DFT results

When AgCu3O2 (space group R-3m) is calculated with GGA-PBE, the mean atomic volume is 15 Å^3/atom. When CrFeZnAl (space group P4mm) is calculated with SevenNet-0 (machine-learned potential), the elastic stiffness constant C44 is 60.38 GPa, the Voigt-Reuss-Hill Poisson ratio ν_VRH is 0.354, the polycrystalline longitudinal sound velocity is 5.010 km s⁻¹, the vt (polycrystal) is 2.380 km s⁻¹ and the elastic-constant Debye temperature TD is 340.8 K. When GaAlBN3 (space group Cm) (at 16 GPa) is calculated with r²SCAN+D3(BJ), the CBM effective mass is 0.56 m_e. When MoTe2 (molybdenum ditelluride) (space group Pnnm) is calculated with GGA-PBEsol, the lowest ω_opt(Γ) (< 0 if imaginary) is 98.73 cm^-1. We ran r²SCAN on SnGe (space group P63mc) (-1.6% uniaxial strain along [11-20]) and found that its lowest ω_opt(Γ) (< 0 if imaginary) is 40.54 cm^-1. When wurtzite cadmium telluride (space group P6_3mc) is calculated with Stillinger-Weber (force field), the bulk modulus B0 is 43 GPa. Measurements on CdTe (F-43m) find a bulk modulus of 42.1 GPa. We ran GGA-PBEsol on an atomically thin sheet of GeBiSbTe4 (+3% uniaxial strain along a shortest lattice vector) and found that its calculated lowest direct bandgap is 0.831 eV. When an atomically thin sheet of FeI2 (ferrous iodide) (-2% uniaxial strain along a shortest lattice vector) is calculated with SevenNet-l3i5 (machine-learned potential), the strain energy per atom is -30.82 meV/atom and the uniaxial stress (tension positive) is 0.941 N/m. We ran SCAN on tetragonal PbVO3 (spins alternating (001) planes) (remark: doubtful: it includes the strain energy of another functional's geometry) and found that its relative energy vs. FM start is -0.84 meV per V atom. We ran MACE-MPA-0 (machine-learned potential) on LaCuOS (space group P4/nmm) and found that its E_f is -2.1 eV per atom. We ran DFT-LDA on MgZnF4 (space group Cmmm) (remark: doubtful) and found that its reciprocal of the direction-averaged inverse hole effective mass is 2.165 m_e. We ran GGA-PBEsol on HfTaN2 (space group P-6m2) (at 2 GPa) and found that its DOS near EF (about ±0.2 eV) is 0.318 states/eV per atom and its average electron speed at the Fermi level is 5.006 10⁵ m/s.